Computed values

We ran binary-encounter-Bethe (BEB) theory on G0W0 levels//ωB97X-D3(BJ) on gaseous Te(CF3) (name: (trifluoromethyl)tellurium) (remark: this method missed its lab check) and found that its peak total electron-impact ionization cross section is 9.66 Å².

We ran r2SCAN on Ni_i in amorphous La₂Hf₂O₇ (in charge state 0, mean value across supercells) (remark: not checked against measurements; a learned potential made the glass) and found that its barrier to migrate 10 Å from its lowest site is 1.53 eV.

When a surface Zr atom (bonded to 6 O, and to C of the adsorbate; 1.3 Å below the adsorbate-free surface's top heavy atom; one of 3 alike) beside intact adsorbed MgCp2 on pristine (1̄11) facet of m-ZrO₂ (adsorbate coverage of 0.75 per nm²) is calculated with r²SCAN ΔSCF on r²SCAN+rVV10 geometries (remark: its lab check passed, but had no case like this; partly dissociated, with a bond stretched by over 18%; less sure for a transition metal in a compound), the core-level Zr 3d5/2 binding-energy shift (relative to the substrate's own line) is 0.00 eV, the initial-state part of the Zr 3d5/2 shift (relative to the substrate's own line) is 0.11 eV and the final-state (screening) part of the Zr 3d5/2 shift (relative to the substrate's own line) is -0.11 eV.

We ran PBEsol on the band of the skeletal bend at C bonded to three C and N (mixed with the rock of CH3 bonded to C; the 2nd highest in wavenumber of 3 such; one mode per cell) at the reacting site before the step O-H* + O-SiH2(NHtBu)* → (O)2SiH2* + tBuNH2 (earlier: SiH2(NHtBu)2 binds at O-H and loses NHtBu as tBuNH2) on OH-terminated amorphous InGaZnO₄ (6.9 OH nm⁻²) (1.2 nm² per periodic cell) (remark: such values missed their lab check in r2SCAN+rVV10; one small patch, and a learned potential made the glass) and found that its harmonic wavenumber is 377 cm-1.